- InGaZnO4 (amorphous, low density, 4.75 g/cm³), O atom (bonded to 3 In and 1 Zn; 2.59 Å from the defect) at interstitial H (charge -1; as H on metal; nearest metals In at 1.8 Å, Ga at 2.8 Å, In at 3.1 Å, In at 3.1 Å and Zn at 3.2 Å): LAK on r2SCAN geometries (remark: such values missed their lab check; a learned potential made the glass; usually not the lowest form at this charge) ¹⁷O quadrupole coupling constant (C_Q) 3.51 MHz
- amorphous In-Ga-Zn oxide (In:Ga:Zn = 3:1:1), In atom (neighbours O at 2.09, 2.13, 2.17, 2.18, 2.21 and 2.55 Å; nearest metal In at 3.13 Å; 5.32 Å from the defect) at an O vacancy (charge +1; the missing O was bonded to 4 In; nearest metals In at 2.1 Å, In at 2.2 Å, In at 2.5 Å, In at 2.6 Å and In at 3.6 Å): LAK on r2SCAN geometries (remark: a learned potential made the glass; the structure isn't a minimum in HSE06; this form is never the stable one in HSE06) s-channel spin population in the atom's projector augmented-wave sphere 0.002 electrons, atomic p spin population (PAW sphere) 0.001 electrons, on-site d spin population (PAW sphere) 0.000 electrons